β-phase Si₃N₄ (0001) surface with areal densities of 6.0 NH₂/nm² and 6.0 NH/nm², band of the wag of NH2 bonded to Hf and Si (mixed with the twist of NH2 bonded to Hf and Si; the higher in wavenumber of 2 such; one mode per cell) at the reacting site before the step N-HfCl(NH2)2* + NH3 → N-Hf(NH2)3* + HCl (earlier: HfCl4 binds at N-H and loses Cl as HCl, then NH3 replaces the grafted group's Cl with NH2, releasing HCl (twice)), 1.5 nm² cell | r²SCAN+rVV10 (remark: not checked against measurements) | absolute IR intensity A per cell (E-field perpendicular to the surface): 20 km/mol